Computed values

* ordered Hf0.5Zr0.5O2 (space group P-1), point defect Fe_{i}, ordered alloy: DD-RSH-CAM (remark: a lower state may be missing; a further charge may be stable; this method missed its lab check) highest thermodynamically stable charge state 4 e, lowest charge state that is stable -2 e
* 2H-WSe2 (space group P63/mmc), interstitial B: DD-RSH-CAM (remark: a lower state may be missing; this method missed its lab check) highest thermodynamically stable charge state 1 e, lowest charge state that is stable -1 e